We ran HSE06 on Zn₂YSi [Amm2] and found that its calculated band gap is 0.00 eV.
When Ni₂CoY₃ [P4/mmm] is calculated with r2SCAN, the density of states within about 0.2 eV of the Fermi level is 0.554 states/eV per atom, the spin polarisation near the Fermi level is 15.54 % and the largest spin moment on one atom is 1.465 μB.
When Sb₄SeTe₅ [R3̄m] is calculated with r²SCAN+rVV10, the volume is 31.9 Å³/atom.
We ran HSE06+BSE on VAgBeO₄ [I4̄] and found that its binding energy of the lowest direct exciton is 0.834 eV, its energy of the lowest bright exciton is 2.932 eV and its refractive index at 589 nm with excitons is 2.196.